Simulation summary

an O vacancy near the interface of GeO2 on Ge(001), 0.1 Å into the amorphous GeO2 from interface 2, at a site bonded to 2 Ge
functional: HSE
remark: one site in one model; one charge is only metastable; this method missed its lab check
(0/-2) charge transition level above the VBM of amorphous GeO₂: 4.44 eV
conduction band minimum of amorphous GeO₂ minus the (0/-2) charge transition level: 0.74 eV